| formula | space group | case | theory | remark | axial hyperfine parameter b of ⁹¹Zr (defined by A∥ = a + 2b) [MHz] |
|---|---|---|---|---|---|
| monoclinic ZrO2 | P21/c | F on O's site next to N on O's site, charge -1, spin 1/2, on the O site with 4 Zr at a mean 2.21 Å and the O site with 3 Zr at a mean 2.09 Å, about C1 symmetry, nucleus: Zr with 7 O at 2.05 to 2.30 Å, 3.3 Å from the atom with the most spin | DD-PBE0 on HSE06 geometries | hardly checked against measurements for such a metal; the orbital term is left out, and may be large; the isotropic part lacks core polarization | -1.95 |
| HfZrO4 | Pc | La on Zr's site next to Ta on Hf's site, polar orthorhombic phase, Hf and Zr in alternate (001) planes, charge -1, spin 1/2, about C1 symmetry, nucleus: Zr with 7 O at 2.04 to 2.26 Å, 3.45 Å from the atom with the most spin | PBEsol on HSE06 geometries | hardly checked against measurements for such a metal; the isotropic part lacks core polarization | -0.64 |